Q: What does r2SCAN+rVV10 give for perovskite SrZrO3 with 2 Er substituting for Zr and 1 O vacancy per 8 formula units (lowest-energy configuration found, zero stress, space group Pm) (remark: not checked against measurements)?
A: The largest oxygen shift from the ideal position is 0.69 Å.

Q: What does r2SCAN+rVV10 give for rock-salt MgO with 1 Al for Mg and 1 Li for Mg in 16 formula units (lowest arrangement found, stress-free, space group I4/mmm) (remark: not checked against measurements)?
A: The largest oxygen shift from the ideal position is 0.18 Å.

Q: What does r2SCAN+rVV10 give for anatase TiO2 with 1 Dy for Ti and 1 Ta for Ti in 16 formula units (lowest arrangement found, stress-free, space group P1) (remark: not checked against measurements)?
A: The largest oxygen shift from the ideal position is 0.26 Å.

Task: estimate the r2SCAN+rVV10 result for perovskite BaTiO3 with 6 Ba replaced by Pb in a supercell of 8 formula units (one quasirandom arrangement, vanishing stress tensor, sp. gr. P4mm) (remark: not checked against measurements).
Answer: largest oxygen shift from the ideal position 0.04 Å